DFT results

SnIn₂Se [No. 122] was studied in r2SCAN+rVV10, where its magnetic moment per atom equals 0.0 μB per atom.
brownmillerite Al₂Ca₂O₅ was studied in r2SCAN+rVV10, where its magnetic moment per atom equals 0.0 μB per atom.
Within r2SCAN, PtCrO4 [I41md] is found to have a magnetic moment per atom of 0.3 μB per atom.
Within r2SCAN, Li₃BP₂O₈ [No. 2] is found to have a magnetic moment per atom of 0.0 μB per atom.
Within r2SCAN+rVV10, CuGaSnS4 [Imma] is found to have a magnetic moment per atom of 0.0 μB per atom.
Within r2SCAN, ZrCa₄N₄ [No. 2] is found to have a magnetic moment per atom of 0.0 μB per atom.
In₂CaAs₂ [No. 194] was studied in r2SCAN+rVV10, where its magnetic moment per atom equals 0.0 μB per atom.
Within r2SCAN, Ir₅FeMg₂B₂ [No. 127] is found to have a magnetic moment per atom of 0.0 μB per atom.
Within r2SCAN, MoLi₃O₄ [No. 2] is found to have a magnetic moment per atom of 0.0 μB per atom.
Within r2SCAN+U, V₃Sr₅O₁₃ [No. 176] is found to have a magnetic moment per atom of 0.0 μB per atom.
ThB₄ [No. 127] was studied in r2SCAN, where its magnetic moment per atom equals 0.0 μB per atom.
AlTiAu₂ [No. 225] was studied in OFR2, where its magnetic moment per atom equals 0.0 μB per atom.
W₃V₃Si₂ [No. 155] was studied in r2SCAN+rVV10, where its magnetic moment per atom equals 0.0 μB per atom.
Within r2SCAN, InTlS₂ [No. 166] is found to have a magnetic moment per atom of 0.0 μB per atom.
Within r2SCAN, Pr₂SrSi₂S₈ [No. 9] (remark: 4f moments left out) is found to have a magnetic moment per atom of 0.0 μB per atom.
ZnZr₃N [No. 63] was studied in r2SCAN, where its magnetic moment per atom equals 0.0 μB per atom.